Computed values

| compound | space group | method | result |
|---|---|---|---|
| NaMnFeF7 | C2/c | r2SCAN+U | mean atomic volume 14.2 Å³ per atom |
| Ba2FeIF6 | P4/mmm | r2SCAN+U | mean atomic volume 28.4 Å³ per atom |
| CoZn | P4/mmm | DFT (r2SCAN) | mean atomic volume 12.1 Å³ per atom |
| Au3Zn4 | I-43d | DFT (PBE) | net magnetization 0.00 μB/atom |